Simulation summary

We ran hybrid DFT (HSE06) on interstitial N in wurtzite GaN (space group P63mc) (charge 0, spin 1/2, about Cs symmetry, nucleus: Ga with 4 N at 1.90 to 1.93 Å, 1.9 Å from the atom with the most spin) (remark: the isotropic part lacks core polarization) and found that its ⁶⁹Ga principal hyperfine coupling constant (smallest in magnitude) is -69.0 MHz, its intermediate-magnitude principal value of the ⁶⁹Ga hyperfine tensor is -74.4 MHz and its ⁶⁹Ga principal hyperfine coupling constant (largest in magnitude) is -81.5 MHz.